{"formula": "single adatom of W at a step of type A (square microfacet) on Pd(111)", "xc": "GGA-PBEsol", "remark": "the same calculation in r2SCAN+rVV10 missed its lab check on metal adatoms; the adatom is metastable, as it's lower once it enters or rearranges the surface", "adatom adsorption energy at the lower step edge, referenced to the isolated atom (negative if bound) [eV]": -8.062}
{"formula": "Sb/Au(111) (single adatom, B step, triangular microfacet)", "xc": "RPBE", "remark": "not checked against measurements", "adatom adsorption energy at the lower step edge, referenced to the isolated atom (negative if bound) [eV]": -2.851}
{"formula": "single adatom of Cu at a step of type A (square microfacet) on Hf(0001)", "xc": "r2SCAN+rVV10", "remark": "this method missed its lab check on metal adatoms; the program warned about an electronic state; the slab's magnetism may be an artefact", "adatom adsorption energy at the lower step edge, referenced to the isolated atom (negative if bound) [eV]": -4.549}
{"formula": "single Ru adatom at a square-microfaceted A step of Ru(0001) whose edge has Si in every third site", "xc": "RPBE", "remark": "the same calculation in r2SCAN+rVV10 missed its lab check on metal adatoms; functionals disagree on its spin; the added element's arrangement is assumed", "adatom adsorption energy at the lower step edge, referenced to the isolated atom (negative if bound) [eV]": -5.645}
{"formula": "single Al adatom at a B-type step on Al(111) with Ag in every other edge site", "xc": "RPBE", "remark": "the same calculation in r2SCAN+rVV10 missed its lab check on metal adatoms; the adatom is metastable, as it's lower once it enters or rearranges the surface; the added element's arrangement is assumed", "adatom adsorption energy at the lower step edge, referenced to the isolated atom (negative if bound) [eV]": -2.816}
{"formula": "single adatom of Mo at a step of type A (square microfacet) on Pt(111)", "xc": "r2SCAN+rVV10", "remark": "this method missed its lab check on metal adatoms; the adatom is metastable, as it's lower once it enters or rearranges the surface; functionals disagree on its spin; the slab's magnetism may be an artefact", "adatom adsorption energy at the lower step edge, referenced to the isolated atom (negative if bound) [eV]": -5.808}